First-principles data

Compound & Case & Functional & Remark & Result \\
\hline
InGaZnO$_4$ in the amorphous state & O atom (bonded to 2 In, 1 Ga and 1 Zn; 2.96 Å from the defect) at an O vacancy holding two H (charge +2; as one H on metal and a hydroxyl; the missing O was bonded to 3 In; nearest metals In at 2.0 Å, In at 2.1 Å, In at 2.3 Å, Zn at 3.1 Å and In at 3.2 Å) & LAK on r2SCAN geometries & such values missed their lab check; a learned potential made the glass; the sign means little, as η is near 1 & ¹⁷O quadrupolar coupling constant C_Q -1.46 MHz \\
baddeleyite-type HfO$_2$ & $\mathrm{H_{i}}$-$\mathrm{H_{i}}$, net spin 1 μB at charge -1 and 0 μB at charge -2, in a metastable form at charge -2 & DD-r2SCAN & one charge is never the lowest (negative U); the pair isn't bound at some charges; one vibration describes it poorly; the host also self-traps holes; such values missed their lab check & emission FWHM at 0 K for hole capture in charge state -2 0.48 eV \\